Relaxed structures from a DFT study of interstitial N near the interface of amorphous HfO2 on amorphous InGaZn4O7

They can include metastable forms and reference structures, such as a clean host or a free molecule. Learned potentials proposed many of the starting structures, and made any amorphous part.

A periodic cell (Ga11Hf40In11NO157Zn44, charge -1), relaxed in r2SCAN:
264
Lattice="11 0 0 0 11 0 0 0 26.5684" pbc="T T T"
O 4.382 8.628 0.182
O 10.855 7.122 0.537
O 2.862 6.502 0.717
In 1.481 2.5 0.857
O 6.793 8.958 0.905
O 9.723 9.521 0.867
Zn 0.186 10.782 1.04
Zn 7.295 7.074 1.092
Zn 5.91 1.768 1.432
O 6.173 5.513 1.419
O 1.262 4.45 1.519
Zn 2.841 8.398 1.456
O 5.162 10.966 1.53
In 7.992 10.51 1.576
O 1.832 9.968 1.652
Zn 4.397 6.024 1.939
O 10.865 1.565 2.04
Zn 3.336 0.061 2.196
Zn 10.136 7.951 2.169
O 7.809 1.436 2.313
O 2.63 1.859 2.505
Zn 5.542 9.131 2.458
O 5.404 3.187 2.613
O 8.9 4.111 2.703
Ga 9.311 2.35 2.779
Zn 6.919 4.325 2.755
O 8.411 7.247 2.785
O 4.25 7.802 2.882
Zn 1.477 5.164 3.25
O 3.454 5.418 3.628
O 7.046 9.95 3.576
Zn 0.991 1.829 3.726
O 0.113 6.497 3.664
In 3.737 3.208 3.76
O 10.249 9.162 3.918
O 3.995 10.578 4.048
In 9.048 5.707 4.123
Zn 5.796 0.221 4.388
Zn 8.189 8.656 4.42
O 9.956 1.868 4.528
O 1.724 3.51 4.481
Ga 3.656 7.064 4.573
O 2.197 8.334 4.607
O 7.108 4.857 4.67
Zn 10.13 10.929 4.718
Ga 0.402 7.948 4.769
O 1.264 0.285 5.108
O 5.027 2.047 5.059
Ga 2.732 10.022 5.184
Zn 6.359 3.344 5.5
O 8.268 7.196 5.677
O 5.047 7.368 5.737
Zn 1.035 4.676 5.944
O 10.04 4.955 5.876
Zn 9.552 3.062 6.107
Zn 6.53 6.133 6.115
O 8.904 10.406 6.126
O 2.344 6.069 6.326
O 6.016 10.833 6.397
O 0.079 7.937 6.577
Ga 1.177 1.345 6.651
Zn 4.67 1.276 6.782
O 7.767 2.416 6.758
Zn 5.363 8.978 6.759
O 0.442 2.981 6.948
O 5.344 4.496 6.897
O 3.302 9.497 6.901
Ga 7.69 0.5 6.955
In 9.464 6.572 7.33
O 2.847 1.134 7.418
Zn 10.193 9.561 7.376
Zn 3.704 5.292 7.488
Zn 1.979 7.641 7.564
O 0.121 0.28 7.73
O 7.625 5.527 7.983
In 6.583 3.648 8.428
O 6.348 8.341 8.364
O 5.236 2.007 8.511
Ga 2.66 10.452 8.477
Zn 0.642 3.883 8.732
O 10.683 5.567 8.74
O 7.706 0.265 8.768
O 9.404 8.386 8.764
O 2.604 4.137 8.902
O 3.506 6.894 8.863
O 1.47 9.068 8.853
Zn 3.32 2.351 9.213
Ga 0.24 0.924 9.46
Zn 4.634 8.357 9.474
Zn 5.746 0.543 9.643
In 6.731 6.46 9.619
O 4.197 10.251 9.603
O 2.042 0.769 9.849
O 10.671 2.595 9.824
In 7.709 9.339 9.816
O 5.351 4.886 10.037
In 10.954 8.938 10.326
Zn 8.271 1.35 10.44
O 7.372 3.115 10.411
O 10.107 10.874 10.402
In 3.294 5.505 10.457
Ga 10.278 5.915 10.474
O 8.428 6.121 10.886
O 6.053 7.994 10.877
O 4.08 2.093 11.043
O 0.539 7.102 11.086
O 6.904 10.982 11.111
Zn 5.578 3.349 11.372
O 8.94 8.86 11.512
In 3.324 10.977 11.538
Zn 8.409 4.269 11.644
O 10.411 4.549 11.728
Zn 10.76 2.627 11.785
O 1.58 9.782 11.924
O 2.28 4.589 12.074
O 3.714 6.885 12.1
Zn 2.069 7.947 12.189
O 9.076 1.595 12.304
Zn 9.411 10.623 12.261
Zn 2.737 2.661 12.393
Zn 8.298 7.384 12.566
Ga 5.165 7.941 12.604
O 4.71 9.734 12.589
O 1.014 1.813 12.966
Zn 6.375 10.775 12.96
Zn 0.553 5.45 13.078
O 5.135 4.009 13.163
O 6.55 7.01 13.43
O 3.704 0.93 13.457
O 8.168 4.099 13.56
Zn 3.475 5.115 13.611
Zn 1.047 10.854 13.697
O 6.535 1.615 13.785
O 1.396 7.108 13.788
Ga 8.268 2.27 13.881
O 9.559 6.65 13.879
O 10.212 9.957 13.882
Zn 6.47 5.074 13.994
Zn 10.752 8.111 14.347
O 7.168 9.573 14.279
O 2.94 3.196 14.385
O 10.924 4.26 14.631
Zn 4.074 10.255 14.61
Hf 4.795 2.231 14.679
O 4.523 8.197 14.713
O 2.185 9.703 14.876
Hf 1.128 2.683 14.988
O 9.332 1.516 15.179
Hf 9.277 5.251 15.351
O 3.109 5.742 15.426
Hf 2.587 7.7 15.442
Hf 8.745 10.301 15.378
O 0.994 0.839 15.587
O 7.26 5.881 15.623
Hf 6.501 7.832 15.555
O 4.757 0.68 16.014
O 5.099 3.759 16.024
O 8.477 8.327 16.11
O 8.197 3.737 16.209
O 0.655 7.925 16.166
O 7.531 0.453 16.519
O 10.258 9.984 16.628
O 1.833 3.302 16.805
Hf 1.319 10.275 16.877
O 5.361 6.571 17.019
O 5.872 9.098 17.016
Hf 3.381 4.626 17.127
O 9.829 6.017 17.122
Hf 8.736 2.05 17.217
O 2.907 8.79 17.189
Hf 6.593 4.689 17.376
Hf 10.119 8.02 17.486
Hf 5.845 0.065 17.667
O 10.257 3.505 18.024
O 1.945 0.706 18.077
Hf 4.44 7.903 18.226
O 10.165 1.026 18.29
O 7.232 2.842 18.301
O 2.957 6.226 18.278
Hf 0.908 2.312 18.522
O 4.875 4.253 18.497
O 7.682 5.781 18.708
O 0.337 9.392 18.66
O 8.742 8.661 18.893
O 7.505 0.283 18.98
O 4.741 9.873 18.976
O 5.095 1.492 19.211
O 2.317 3.809 19.224
Hf 9.562 5.091 19.168
O 0.294 6.858 19.321
Hf 9.369 10.59 19.557
O 5.64 7.395 19.829
Hf 4.183 3.255 20.131
Hf 1.843 5.665 20.119
Hf 7.203 1.973 20.297
O 8.666 3.609 20.321
Hf 7.654 7.698 20.288
Hf 1.077 8.753 20.392
O 0.629 2.011 20.522
O 2.816 7.599 20.501
O 2.398 10.302 20.532
Hf 4.355 10.98 20.553
O 10.949 4.665 20.714
O 8.982 1.101 20.834
O 8.974 6.395 20.893
O 5.95 3.465 21.037
O 10.882 10.355 21.04
O 3.308 1.671 21.157
O 3.591 5.04 21.198
O 8.342 9.505 21.257
O 6.159 0.527 21.429
Hf 9.988 2.727 21.574
Hf 4.659 7.405 21.661
Hf 1.576 0.69 21.81
O 4.698 9.454 21.895
O 6.681 7.965 22.134
O 10.902 8.015 22.066
O 1.408 6.031 22.246
Hf 10.218 5.895 22.432
O 7.892 2.558 22.624
O 5.646 5.863 22.704
Hf 6.59 10.047 22.741
Hf 9.866 9.888 22.832
O 10.877 1.208 22.932
Hf 6.555 4.048 22.941
O 1.638 9.726 22.974
O 1.861 3.485 23.136
O 10.325 3.953 23.184
Hf 3.183 4.865 23.265
O 3.512 7.265 23.347
O 4.678 3.302 23.445
O 8.26 5.506 23.371
Hf 1.441 7.69 23.531
O 8.284 10.956 23.499
O 2.355 1.059 23.739
O 8.739 8.386 23.791
Hf 7.069 7.07 24.047
O 5.74 0.571 24.216
O 10.77 6.76 24.417
Hf 0.619 2.553 24.455
O 6.042 8.922 24.483
Hf 7.767 1.514 24.675
O 10.773 9.68 24.702
Hf 4.085 1.897 24.821
O 2.124 5.904 24.803
O 7.2 3.574 24.94
Zn 9.146 4.132 24.866
Hf 1.829 10.475 24.942
O 9.562 2.099 25.068
O 4.468 5.252 25.08
O 2.131 8.497 25.306
N 5.665 6.163 25.377
Hf 3.806 7.16 25.505
O 2.451 2.925 25.644
Hf 9.762 8.137 25.617
O 3.656 0.019 25.714
O 10.966 4.104 25.759
O 8.129 7.021 25.889
Hf 5.542 10.168 26.049
O 0.838 0.889 26.056
O 7.303 0.357 26.304
Zn 5.964 4.355 26.335
O 5.194 2.525 26.351
Hf 1.015 5.651 26.471

A periodic cell (Ga11Hf40In11NO157Zn44, charge +2, net moment 1 μB), relaxed in r2SCAN:
264
Lattice="11 0 0 0 11 0 0 0 26.5684" pbc="T T T"
O 4.344 8.669 0.171
O 10.93 7.156 0.596
In 1.717 2.525 0.71
O 2.923 6.51 0.658
O 6.949 4.956 0.877
N 6.198 5.882 0.916
O 6.71 9.143 0.968
O 9.637 9.596 0.966
Zn 0.134 10.834 1.052
Zn 7.577 7.492 1.199
Zn 5.248 1.962 1.444
O 1.386 4.45 1.378
O 5.139 0.086 1.531
Zn 2.852 8.357 1.535
O 1.818 9.944 1.538
In 7.899 10.757 1.625
O 0.05 1.604 2.018
Zn 4.306 5.942 1.978
Zn 10.233 8.048 2.236
Zn 3.285 10.99 2.202
O 2.837 1.914 2.399
O 5.303 3.61 2.415
O 7.887 1.664 2.495
Zn 5.528 9.17 2.62
O 9.088 4.123 2.74
Ga 9.554 2.37 2.835
O 8.47 7.331 2.84
Zn 7.16 3.714 2.866
O 4.295 7.741 2.869
Zn 1.405 5.123 3.158
O 3.395 5.437 3.631
O 0.141 6.507 3.645
O 7.09 10.015 3.581
Zn 1.167 1.788 3.673
In 3.783 3.321 3.821
O 10.337 9.178 3.96
O 4.076 10.516 3.992
In 9.048 5.732 4.13
Zn 5.847 0.283 4.387
O 1.744 3.516 4.412
O 10.127 1.858 4.571
O 7.125 4.801 4.571
O 2.243 8.356 4.554
Zn 8.273 8.788 4.556
Ga 3.63 7.024 4.66
Ga 0.466 7.926 4.787
Zn 10.246 10.937 4.77
O 5.105 2.109 4.963
O 1.393 0.308 5.071
Ga 2.814 10.014 5.183
Zn 6.472 3.351 5.601
O 8.286 7.191 5.667
O 5.106 7.388 5.694
Zn 1.085 4.718 5.902
O 10.086 4.978 5.863
Zn 9.648 3.076 6.127
Zn 6.559 6.126 6.075
O 8.926 10.34 6.087
O 2.445 6.109 6.244
O 6.053 10.876 6.365
Ga 1.242 1.388 6.613
O 0.141 7.915 6.586
Zn 4.732 1.331 6.746
O 7.857 2.403 6.728
Zn 5.415 8.99 6.746
Ga 7.752 0.492 6.932
O 0.552 3.042 6.927
O 5.375 4.506 6.87
O 3.365 9.493 6.889
In 9.49 6.581 7.334
O 2.912 1.145 7.363
Zn 10.287 9.567 7.391
Zn 3.741 5.314 7.508
O 0.093 0.368 7.644
Zn 2.016 7.668 7.581
O 7.643 5.536 7.967
O 6.385 8.367 8.345
O 5.27 2.04 8.486
In 6.589 3.694 8.475
Ga 2.712 10.488 8.452
O 7.735 0.285 8.742
Zn 0.69 3.914 8.729
O 10.723 5.588 8.728
O 9.438 8.403 8.745
O 3.509 6.929 8.846
O 1.446 9.158 8.781
O 2.654 4.178 8.888
Zn 3.35 2.381 9.202
Ga 0.257 0.957 9.402
Zn 4.669 8.384 9.451
Zn 5.779 0.565 9.619
In 6.775 6.497 9.607
O 4.225 10.277 9.589
O 2.066 0.81 9.79
O 10.709 2.627 9.807
In 7.753 9.371 9.797
O 5.378 4.924 10.028
In 10.986 8.976 10.32
Zn 8.3 1.378 10.42
O 7.389 3.141 10.428
O 10.131 10.911 10.36
In 3.316 5.538 10.463
Ga 10.322 5.943 10.463
O 8.467 6.151 10.87
O 6.084 8.031 10.854
O 4.098 2.12 11.032
O 0.597 7.134 11.038
O 6.935 0.008 11.09
Zn 5.595 3.373 11.386
In 3.345 0.016 11.518
O 8.982 8.894 11.498
Zn 8.448 4.302 11.638
O 10.446 4.578 11.722
Zn 10.798 2.65 11.766
O 1.602 9.823 11.906
O 2.311 4.615 12.085
O 3.736 6.921 12.087
Zn 2.093 7.983 12.16
Zn 9.446 10.661 12.236
O 9.107 1.627 12.283
Zn 2.763 2.688 12.402
Zn 8.32 7.415 12.537
Ga 5.189 7.979 12.564
O 4.722 9.769 12.58
Zn 6.392 10.804 12.935
O 1.03 1.845 12.988
Zn 0.585 5.465 13.073
O 5.151 4.037 13.177
O 6.566 7.053 13.406
O 3.715 0.973 13.454
O 8.192 4.13 13.56
Zn 3.492 5.139 13.634
Zn 1.055 10.903 13.693
O 6.541 1.638 13.771
Ga 8.271 2.294 13.841
O 1.399 7.145 13.755
O 9.556 6.685 13.875
O 10.225 10.004 13.875
Zn 6.493 5.119 13.962
Zn 10.752 8.148 14.308
O 7.162 9.605 14.285
O 2.966 3.236 14.402
O 10.94 4.293 14.643
Zn 4.087 10.29 14.587
Hf 4.811 2.256 14.685
O 4.527 8.233 14.715
O 2.184 9.776 14.891
Hf 1.152 2.726 14.994
O 9.293 1.536 15.169
Hf 9.277 5.277 15.327
Hf 2.582 7.747 15.391
Hf 8.746 10.348 15.364
O 3.096 5.789 15.458
Hf 6.513 7.866 15.513
O 7.252 5.916 15.612
O 0.964 0.912 15.663
O 4.769 0.692 16.014
O 5.096 3.783 16.057
O 0.644 7.955 16.134
O 8.469 8.359 16.104
O 8.187 3.783 16.228
O 7.535 0.457 16.563
O 10.244 10.01 16.625
O 1.855 3.35 16.829
Hf 1.307 10.278 16.869
O 5.34 6.531 17.029
O 5.883 9.079 17.032
Hf 3.395 4.685 17.145
O 9.806 6.028 17.123
Hf 8.727 2.083 17.193
O 2.901 8.744 17.185
Hf 6.584 4.711 17.364
Hf 10.089 8.037 17.434
Hf 5.83 0.05 17.663
O 1.951 0.669 18.123
O 10.232 3.514 18.067
Hf 4.462 7.903 18.195
O 10.127 1.02 18.273
O 7.224 2.833 18.314
O 2.978 6.231 18.434
Hf 0.899 2.288 18.474
O 4.877 4.257 18.526
O 0.351 9.342 18.628
O 7.667 5.835 18.749
O 8.759 8.628 18.93
O 7.443 0.228 19.029
O 4.697 9.859 18.975
O 5.074 1.471 19.233
Hf 9.56 5.113 19.169
O 2.284 3.775 19.27
O 0.268 6.779 19.354
Hf 9.329 10.594 19.534
O 5.558 7.362 19.893
Hf 4.151 3.204 20.089
Hf 1.813 5.624 20.152
Hf 7.172 1.955 20.281
Hf 7.617 7.63 20.254
O 8.603 3.629 20.372
Hf 1.02 8.724 20.384
O 0.553 1.952 20.46
O 2.367 10.256 20.648
Hf 4.324 10.935 20.569
O 8.948 1.104 20.818
O 10.891 4.646 20.765
O 2.649 7.497 20.837
O 8.901 6.347 20.968
O 10.822 10.296 21.024
O 5.881 3.423 21.098
O 3.307 1.641 21.186
O 3.522 4.898 21.34
O 8.297 9.485 21.299
O 6.134 0.495 21.452
Hf 9.968 2.732 21.536
Hf 1.503 0.733 21.793
Hf 4.665 7.321 21.765
O 4.735 9.383 21.868
O 10.914 7.874 22.035
O 6.711 7.874 22.172
O 1.343 5.793 22.41
Hf 10.152 5.868 22.479
Hf 6.626 9.96 22.638
O 7.861 2.51 22.652
O 1.541 3 22.769
Hf 6.564 4.059 22.9
Hf 9.91 9.845 22.856
O 10.755 1.065 22.974
O 5.657 5.908 23.025
O 1.338 9.65 23.05
O 10.214 3.899 23.22
Hf 2.738 4.43 23.215
Hf 1.533 7.623 23.422
O 8.237 5.452 23.508
O 3.571 7.513 23.455
O 4.595 3.458 23.642
O 8.254 10.827 23.567
O 2.417 0.782 23.679
O 8.847 8.216 23.783
O 5.68 0.573 24.226
Hf 7.135 7.106 24.155
Hf 0.352 2.476 24.473
O 10.943 6.744 24.516
O 6.033 8.853 24.547
Hf 7.716 1.468 24.598
Hf 3.975 1.672 24.628
O 2.461 5.71 24.829
O 7.008 3.483 24.888
Zn 9.027 4.147 24.949
O 10.641 9.804 24.87
Hf 1.724 10.377 24.994
O 9.438 2.129 25.199
O 2.275 2.996 25.23
O 2.019 8.381 25.32
Hf 3.852 7.264 25.492
Zn 5.319 4.146 25.613
O 10.898 4.178 25.714
O 5.564 6.065 25.684
Hf 9.87 8.144 25.677
O 3.589 10.986 25.765
O 0.85 0.948 26.044
O 8.162 7.124 25.977
Hf 5.527 10.22 26.083
O 7.213 0.478 26.318
O 4.609 2.569 26.337
Hf 1.042 5.686 26.364

A periodic cell (Ga11Hf40In11NO157Zn44, charge +3), relaxed in r2SCAN:
264
Lattice="11 0 0 0 11 0 0 0 26.5684" pbc="T T T"
O 4.62 8.648 0.21
O 10.973 7.174 0.598
O 6.665 8.753 0.625
O 2.944 6.526 0.712
N 5.626 8.107 0.821
In 1.446 2.386 0.917
O 9.501 9.51 0.925
Zn 7.69 6.502 1.115
Zn 0.074 10.692 1.091
Zn 5.316 1.839 1.326
O 6.197 5.325 1.339
O 5.316 10.951 1.378
O 1.268 4.388 1.474
O 1.86 9.883 1.533
Zn 2.6 8.188 1.736
In 7.74 10.572 1.668
Zn 4.482 5.91 2.025
O 10.82 1.449 2.126
Zn 10.119 7.971 2.218
Zn 3.446 10.867 2.164
O 2.712 1.708 2.475
O 5.341 3.15 2.62
O 8.495 7.05 2.705
O 8.904 3.955 2.755
Zn 6.943 4.129 2.752
O 7.746 1.218 2.919
O 4.093 7.646 2.914
Ga 9.301 2.206 3.012
Zn 1.455 5.067 3.223
O 7.031 9.686 3.546
O 3.452 5.287 3.628
Zn 1.045 1.724 3.724
O 0.165 6.437 3.691
Zn 5.405 8.732 3.711
In 3.72 3.135 3.835
O 10.286 9.12 3.939
O 4.197 10.419 4.009
Zn 6.075 0.432 4.223
In 9.062 5.634 4.152
O 1.708 3.433 4.448
O 7.078 4.863 4.607
O 2.207 8.335 4.588
O 10.104 1.813 4.684
Ga 3.498 6.862 4.722
Zn 8.33 8.827 4.734
Ga 0.431 7.894 4.791
Zn 10.286 10.879 4.81
O 1.398 0.245 5.106
O 5.079 2.05 5.058
Ga 2.845 9.99 5.178
O 5.146 7.529 5.435
Zn 6.41 3.361 5.541
O 8.303 7.161 5.673
Zn 1.07 4.663 5.913
O 10.079 4.935 5.892
Zn 6.548 6.16 6.074
O 8.947 10.292 6.109
Zn 9.639 3.045 6.225
O 2.475 6.062 6.225
O 6.133 10.832 6.243
Ga 1.248 1.37 6.631
O 0.143 7.875 6.596
O 7.825 2.402 6.736
Zn 4.762 1.197 6.759
Zn 5.415 9.016 6.769
Ga 7.766 0.48 6.929
O 5.388 4.588 6.863
O 3.406 9.485 6.889
O 0.566 3.026 6.969
O 2.917 1.111 7.371
In 9.485 6.562 7.359
Zn 10.351 9.546 7.455
O 0.05 0.39 7.641
Zn 3.733 5.254 7.563
Zn 1.968 7.637 7.623
O 7.669 5.514 7.985
O 6.359 8.316 8.312
In 6.606 3.668 8.429
O 5.273 2.019 8.462
Ga 2.706 10.474 8.457
O 7.715 0.259 8.731
O 10.761 5.599 8.733
O 1.386 9.183 8.741
Zn 0.683 3.901 8.766
O 3.463 6.924 8.829
O 9.428 8.382 8.756
O 2.649 4.159 8.896
Zn 3.356 2.358 9.182
Ga 0.243 0.955 9.407
Zn 4.659 8.36 9.446
In 6.777 6.463 9.615
O 4.216 10.257 9.585
Zn 5.762 0.582 9.654
O 2.051 0.802 9.789
O 10.674 2.62 9.808
In 7.74 9.354 9.791
O 5.356 4.915 9.997
Zn 8.304 1.376 10.404
O 7.388 3.139 10.401
In 10.975 8.982 10.36
O 10.108 10.908 10.352
In 3.305 5.534 10.467
Ga 10.326 5.948 10.466
O 6.087 8.025 10.831
O 8.472 6.145 10.873
O 4.111 2.098 11.007
O 0.61 7.134 11.033
O 6.941 0.002 11.086
Zn 5.599 3.371 11.357
In 3.33 0.008 11.514
O 8.972 8.889 11.496
Zn 8.453 4.289 11.626
O 10.453 4.579 11.716
Zn 10.793 2.65 11.768
O 1.586 9.814 11.886
O 2.31 4.605 12.077
O 3.736 6.928 12.063
Zn 2.095 7.982 12.171
Zn 9.406 10.665 12.231
O 9.101 1.634 12.276
Zn 2.778 2.682 12.389
Zn 8.318 7.41 12.541
Ga 5.188 7.983 12.554
O 4.717 9.767 12.559
Zn 6.381 10.809 12.928
O 1.042 1.844 12.963
O 5.153 4.032 13.144
Zn 0.58 5.469 13.076
O 3.723 0.974 13.432
O 6.557 7.051 13.395
O 8.194 4.136 13.55
Zn 3.504 5.137 13.605
Zn 1.038 10.902 13.679
O 6.549 1.639 13.76
Ga 8.277 2.303 13.839
O 1.391 7.149 13.759
Zn 6.492 5.112 13.95
O 9.561 6.69 13.871
O 10.21 10.009 13.86
Zn 10.748 8.16 14.306
O 7.154 9.607 14.266
O 2.97 3.234 14.403
O 10.941 4.298 14.634
Zn 4.076 10.289 14.58
Hf 4.818 2.253 14.661
O 4.515 8.239 14.703
O 2.177 9.761 14.859
Hf 1.146 2.722 14.971
O 9.307 1.553 15.166
Hf 9.284 5.287 15.326
Hf 8.733 10.357 15.346
O 3.113 5.792 15.405
Hf 2.572 7.749 15.395
Hf 6.502 7.868 15.501
O 0.972 0.896 15.607
O 7.26 5.922 15.593
O 4.757 0.706 16
O 5.123 3.798 16.016
O 0.636 7.977 16.141
O 8.46 8.374 16.095
O 8.195 3.795 16.223
O 7.523 0.485 16.528
O 10.233 10.037 16.607
O 1.837 3.339 16.809
Hf 1.298 10.304 16.847
O 5.362 6.576 17
O 5.863 9.112 17.001
Hf 3.394 4.652 17.064
O 9.803 6.051 17.127
Hf 8.728 2.089 17.184
O 2.887 8.797 17.175
Hf 6.582 4.737 17.337
Hf 10.075 8.069 17.427
Hf 5.831 0.073 17.64
O 10.245 3.533 18.047
O 1.935 0.706 18.091
Hf 4.45 7.945 18.161
O 10.135 1.058 18.289
O 7.227 2.872 18.3
O 2.943 6.23 18.28
Hf 0.904 2.32 18.493
O 4.869 4.275 18.479
O 0.298 9.422 18.635
O 7.662 5.865 18.748
O 8.727 8.676 18.903
O 7.469 0.28 18.993
O 4.727 9.883 18.973
Hf 9.555 5.113 19.15
O 5.069 1.501 19.209
O 2.293 3.795 19.241
O 0.285 6.88 19.337
Hf 9.346 10.622 19.532
O 5.577 7.383 19.819
Hf 1.852 5.706 20.012
Hf 4.161 3.233 20.055
Hf 7.178 1.994 20.249
Hf 7.626 7.612 20.189
Hf 1.031 8.776 20.347
O 8.611 3.65 20.355
O 0.601 2.013 20.515
O 2.737 7.596 20.594
O 2.374 10.31 20.568
Hf 4.331 10.975 20.553
O 10.924 4.683 20.716
O 8.942 1.129 20.829
O 8.976 6.401 20.903
O 10.853 10.362 21.039
O 5.877 3.416 21.099
O 3.579 5.062 21.147
O 3.31 1.674 21.2
O 8.354 9.518 21.296
O 6.153 0.517 21.416
Hf 9.968 2.746 21.536
Hf 4.656 7.391 21.641
Hf 1.542 0.724 21.802
O 4.711 9.428 21.892
O 6.715 7.936 22.097
O 10.888 8.019 22.083
O 1.356 6.002 22.311
Hf 10.222 5.888 22.394
Hf 6.689 9.983 22.563
O 7.883 2.571 22.684
O 5.695 5.917 22.73
Hf 9.89 9.907 22.843
Hf 6.523 4.093 22.918
O 10.801 1.164 22.955
O 1.774 3.332 23.037
O 1.565 9.765 23.004
Hf 2.956 4.805 23.077
O 10.289 3.95 23.179
O 3.474 7.162 23.346
O 8.251 5.529 23.403
Hf 1.461 7.773 23.464
O 8.252 10.911 23.546
O 4.592 3.586 23.612
O 2.288 1.022 23.781
O 8.77 8.331 23.854
Hf 7.082 7.101 24.062
O 5.677 0.851 24.269
Hf 0.468 2.544 24.479
O 10.979 6.784 24.53
O 6.056 9.021 24.455
Hf 7.789 1.586 24.575
Hf 3.886 2.037 24.741
O 10.808 9.631 24.768
O 7.125 3.622 24.941
Zn 9.073 4.25 24.866
O 2.457 5.597 24.958
Hf 1.802 10.481 25.006
O 9.526 2.159 25.141
O 5.578 6.261 25.337
O 2.325 8.504 25.258
Hf 3.77 7.057 25.449
O 2.229 2.909 25.639
O 10.859 4.212 25.715
Hf 9.815 8.11 25.669
O 3.633 0.115 25.762
Hf 5.575 10.504 25.799
O 8.201 6.891 25.902
O 0.75 0.823 26.126
Zn 5.855 4.423 26.197
O 7.332 0.417 26.308
O 4.86 2.764 26.325
Hf 1.024 5.602 26.459
